Calculated properties

formula & space group & theory & remark & ΔE$_{mix}$ vs. Pmmm Ti$_2$SiGe and Pmmm Hf$_2$SiGe [meV per atom] \\
\hline
orthorhombic TiHf$_3$Si$_2$Ge$_2$ & Fmmm, orthorhombic & LDA (VWN) & doubtful: it includes the strain energy of another functional's geometry & 17.73 \\
orthorhombic TiHfSiGe & Pmmm, orthorhombic & PET-OMat-S (machine-learned potential) & - & 30.61 \\